DFT results

corundum (Al2O3), carbon–carbon defect pair (C_Al–C_O), C1 geometry, q = 0
functional: r²SCAN
bond length C-C (at the defect): 1.347 Å
net spin moment: 1 μB

bare (111)-oriented aluminum surface, C atom (in C4F4; bonded to C, and to 3 Al of the surface) of reacted hexafluorobutadiene (split into 2 × F (on Al) and C4F4 (on Al)), adsorbate coverage of 0.91 per nm²
functional: r²SCAN+rVV10
remark: other products may be lower
bond length C-C: 1.45 Å
shortest bond length C-Al (to the surface): 1.98 Å
longest bond length C-Al (to the surface): 1.99 Å
height above the adsorbate-free surface's top heavy atom: 1.0 Å

4H-SiC, carbon–gallium defect pair (C_Si–Ga_Si), 4H, q = 0, Cs symmetry
functional: RPBE at r²SCAN's lattice
bond length C-C (the shortest at the defect): 1.613 Å

cubic C in Fd-3m, No. 227, arsenic–carbon defect pair (As_C–C_i), defect charge +2, near-Cs geometry, strictly C1
functional: RPBE at r²SCAN's lattice
bond length C-C (the shortest at the defect): 1.308 Å